Within r²SCAN+rVV10 shifted to the HSE06 gap, orthorhombic cesium lithium dysprosium sulfide CsLiDy2S4 [Cmcm, orthorhombic] (remark: 4f levels left out) is found to have a photon energy at which the direct absorption coefficient reaches 1 μm⁻¹ of 3.26 eV, a computed offset of the absorption onset above the band gap of 0.43 eV, a photon energy at which the direct absorption coefficient reaches 10 μm⁻¹ of 3.87 eV, an α_direct at λ = 589 nm of 0.00 per μm and a limiting efficiency of a 0.5-micrometre-thick solar cell based on the direct absorption spectrum of 2.4 %.
Within DFT-r2SCAN, monoclinic indium gallium sulfide In5GaS7 [P21/m, monoclinic] is found to have a ΔH_f of -0.68 eV per atom.
Within DFT-r2SCAN, orthorhombic Cu2 P1 Se3 [Imm2, orthorhombic] is found to have a shortest P–Se distance of 2.27 angstrom and a shortest Cu–Se distance of 2.41 angstrom.
rhombohedral zinc iron selenide Zn4FeSe5 [R3m, rhombohedral] was studied in r²SCAN shifted to the HSE06 gap, where its refractive index at 589 nm (E ⊥ c) equals 2.48 and its index of refraction along c at a wavelength of 589 nm equals 2.42.